Crystal & Symmetry & System & Method & Remark & Result \\
\hline
Pb2TiSnO6 & I4mm & +2% uniaxial strain along [100] & PBEsol & - & energy relative to the unstrained cell 3.097 meV/atom; uniaxial stress, positive in tension 4.048 GPa \\
PtZrS₂Se₂ & C2/m & +0.5% isotropic strain within the (100) plane & PBE+D3(BJ) & - & energy relative to the unstrained cell 0.324 meV/atom; mean in-plane stress, positive in tension 0.568 GPa \\
Zn₃MgSe₂Te₂ & P3m1 & +1.6% isotropic strain within the (0001) plane & PET-OMat-S (machine-learned potential) & - & energy relative to the unstrained cell 3.810 meV/atom; mean in-plane stress, positive in tension 1.347 GPa \\
KY2AgO4 & C2/m & -2.4% biaxial strain in the (010) plane, other dimensions held & PET-MAD-S 1.6 (machine-learned potential) & - & energy relative to the unstrained cell 12.76 meV/atom; mean in-plane stress, positive in tension -5.900 GPa \\
NiVTe₄ (nickel vanadium telluride) & P2₁/m & +1.2% uniaxial strain parallel to [010] & MACE-MPA-0 (machine-learned potential) & - & energy relative to the unstrained cell 0.367 meV/atom; uniaxial stress, positive in tension 0.387 GPa \\
Co₃Ag intermetallic & Pmmm & -1.5% isotropic strain within the (001) plane & PET-OMat-S (machine-learned potential) & - & energy relative to the unstrained cell 3.952 meV/atom; mean in-plane stress, positive in tension -3.279 GPa \\
Bi₂TeI & R3̄m & -1.5% isotropic strain within the (0001) plane & CHGNet 0.3.0+D3(BJ) (machine-learned potential) & - & energy relative to the unstrained cell 0.706 meV/atom; mean in-plane stress, positive in tension -0.199 GPa \\
NiMnP₂S₆ & C2 & under biaxial strain of -3.6% in the (001) plane, other dimensions fixed & LDA & doubtful & energy relative to the unstrained cell 14.64 meV/atom; mean in-plane stress, positive in tension -6.816 GPa \\
Sn2Ge3Si3 & Cm & -0.5% uniaxial strain along [100] & PET-MAD-S 1.6 (machine-learned potential) & - & energy relative to the unstrained cell 0.227 meV/atom; uniaxial stress, positive in tension -0.571 GPa \\
GaVO₄ (gallium vanadium oxide) & Pmc2₁ & -1% isotropic strain within the (001) plane & PET-MAD-S 1.6 (machine-learned potential) & - & energy relative to the unstrained cell 1.832 meV/atom; mean in-plane stress, positive in tension -2.728 GPa \\
Hf3TiSe8 & - & sheet, +1% uniaxial strain in its plane, at right angles to a shortest lattice vector, other dimensions held & PBE & - & energy relative to the unstrained cell 0.848 meV/atom; uniaxial stress, positive in tension 0.678 N/m \\
Bi₂O₃ (bismuth oxide) & Fd3̄m & +1% isotropic strain within the (111) plane & r2SCAN+D3(BJ) & - & energy relative to the unstrained cell 0.554 meV/atom; mean in-plane stress, positive in tension 0.768 GPa \\
LiAgTa₂O₆ (lithium silver tantalum oxide) & R3 & under biaxial strain of -3% in the (0001) plane, other dimensions fixed & MACE-MPA-0 (machine-learned potential) & - & energy relative to the unstrained cell 21.73 meV/atom; mean in-plane stress, positive in tension -10.79 GPa \\
W₄MoN₅ (tungsten molybdenum nitride) & P6̄m2 & -1% isotropic strain within the (0001) plane & PBE & doubtful & energy relative to the unstrained cell 4.079 meV/atom \\
Al₂O₃ (aluminum oxide) & R3m & +0.75% isotropic strain within the (0001) plane & rigid-ion Morse (force field) & - & energy relative to the unstrained cell 1.639 meV/atom; mean in-plane stress, positive in tension 3.915 GPa \\
TaScSbP & P6̄m2 & -1.2% uniaxial strain parallel to [11̄00] & PET-OMat-S (machine-learned potential) & - & energy relative to the unstrained cell 0.626 meV/atom; uniaxial stress, positive in tension -0.838 GPa \\
Ag3CuIn8 & C222 & -0.8% uniaxial strain along [100] & r2SCAN & doubtful & energy relative to the unstrained cell 0.344 meV/atom \\
SnGe (tin germanide) & R3̄m & -1.5% isotropic strain within the (112̄0) plane & PET-OMat-S (machine-learned potential) & - & energy relative to the unstrained cell 3.875 meV/atom; mean in-plane stress, positive in tension -1.375 GPa \\
BiSbNb₂Cl₁₆ & C2 & +3% uniaxial strain parallel to [010] & PBE+D3(BJ) & - & energy relative to the unstrained cell 0.601 meV/atom; uniaxial stress, positive in tension 0.284 GPa \\
MnFe₂Co intermetallic & Pmmm & -0.75% uniaxial strain parallel to [100] & MACE-MPA-0 (machine-learned potential) & - & energy relative to the unstrained cell 0.227 meV/atom; uniaxial stress, positive in tension -0.846 GPa \\
Rh2O3(III)-type In₂O₃ & - & +1.5% [100]/[001] shear strain & PBEsol & - & energy relative to the unstrained cell 0.634 meV/atom; shear stress 1.105 GPa \\
SnGeSi₂O₈ & Pmmm & +0.8% uniaxial strain parallel to [010] & MACE-MPA-0+D3(BJ) (machine-learned potential) & - & energy relative to the unstrained cell 0.871 meV/atom; uniaxial stress, positive in tension 3.631 GPa \\
ScAlO₃ (scandium aluminum oxide) & R3m & +1% uniaxial strain parallel to [112̄0] & PET-MAD-S 1.6 (machine-learned potential) & - & energy relative to the unstrained cell 0.683 meV/atom; uniaxial stress, positive in tension 2.119 GPa \\
cubic SrTiO3 & Pm-3m & +1.5% biaxial strain in the (001) plane & r2SCAN & - & energy relative to the unstrained cell 6.128 meV/atom; mean in-plane stress, positive in tension 5.464 GPa \\